{"compound": "AgGaCr2O8·2H2O", "space_group": "P-1, No. 2", "method": "DFT (r2SCAN)", "calculated band gap [eV]": 1.6}
{"compound": "GaBi12O20", "space_group": "I23, No. 197", "method": "DFT (r2SCAN)", "absorption of a small sphere in water (400 to 700 nm) [μm²/μm³]": 0.64, "absorption of a small sphere in water (700 to 1350 nm) [μm²/μm³]": 1.4}
{"compound": "Co5Hf4Sc", "space_group": "P4/mmm, No. 123", "method": "DFT (r2SCAN)", "states at Fermi level with spin-orbit coupling [per eV per atom]": 0.36, "cohesive energy with spin-orbit coupling [eV/atom]": 5.54}
{"compound": "Fe2As3", "space_group": "R-3c, No. 167", "method": "DFT (r2SCAN)", "electrons per atom (filled shells, Fe 3d)": 6.9, "band centre from the Fermi level (filled shells, Fe 3d) [eV]": -2.63, "electrons per atom (filled shells, As 4s)": 1.7, "band centre from the Fermi level (filled shells, As 4s) [eV]": -11.43, "electrons per atom (filled shells, As 4p)": 3.5, "band centre from the Fermi level (filled shells, As 4p) [eV]": -3.78}
{"compound": "KScS2O8", "space_group": "P-3m1, No. 164", "method": "DFT (r2SCAN)", "distance to the next valence band [eV]": 0.00}
{"compound": "KYC2N4", "space_group": "Pbcn, No. 60", "method": "DFT (r2SCAN)", "field gradient Vzz (C) [×10²¹ V/m²]": -4.06, "field gradient's asymmetry (C)": 0.04}
{"compound": "Fe4Hf4Ge7", "space_group": "I4/mmm, No. 139", "method": "DFT (r2SCAN)", "elastic constant (C11) [GPa]": 279, "elastic constant (C12) [GPa]": 79.6, "elastic constant (C13) [GPa]": 60.6, "elastic constant (C33) [GPa]": 305, "elastic constant (C44) [GPa]": 74.1, "elastic constant (C66) [GPa]": 90.8}
{"compound": "PuLiCsCl5", "space_group": "C2/c, No. 15", "method": "r2SCAN+U", "band centre from the valence band top (filled shells, Cl 3p) [eV]": -2.67}
{"compound": "CuSnP2O8", "space_group": "P2_1/m, No. 11", "method": "r2SCAN+U", "nearest neighbours (P–O) [Å]": 1.50, "nearest neighbours (Cu–O) [Å]": 1.89, "nearest neighbours (Sn–O) [Å]": 2.01}
{"compound": "YbPtC2O6", "space_group": "P-1, No. 2", "method": "DFT (r2SCAN)", "electrons per atom (filled shells, Yb 5d)": 0.8, "band centre from the Fermi level (filled shells, Yb 5d) [eV]": -7.33, "electrons per atom (filled shells, Yb 4f)": 13.7, "band centre from the Fermi level (filled shells, Yb 4f) [eV]": -0.60, "electrons per atom (filled shells, Pt 5d)": 8.4, "band centre from the Fermi level (filled shells, Pt 5d) [eV]": -3.31}
{"compound": "Zr2MoO4(PO4)2", "space_group": "Pbcn", "method": "DFT (r2SCAN)", "volume [Å³/atom]": 16}
{"compound": "RbCr5S8", "space_group": "C2/m", "method": "DFT (r2SCAN)", "shear modulus [GPa]": 39.1, "Young's modulus [GPa]": 97.2, "Poisson ratio": 0.24, "density [g/cm³]": 3.76, "hydrostatic bulk modulus [GPa]": 61.4, "universal anisotropy index": 0.49}